First-principles data

Ti$_2$PdNi$_2$ [P4/mbm, #127] / EAM (force field) (remark: without LO-TO splitting) / highest Γ-point phonon frequency: 346 cm⁻¹
TiCuSb [I4/mmm, #139] / PBEsol (remark: without LO-TO splitting) / highest Γ-point phonon frequency: 271 cm⁻¹
Co$_4$Ga$_3$Ge [P4/mmm, #123] / r2SCAN (remark: doubtful; without LO-TO splitting) / highest Γ-point phonon frequency: 252 cm⁻¹
Rb$_3$LuF$_6$ [C2/m, #12] / PBEsol (remark: without LO-TO splitting) / highest Γ-point phonon frequency: 470 cm⁻¹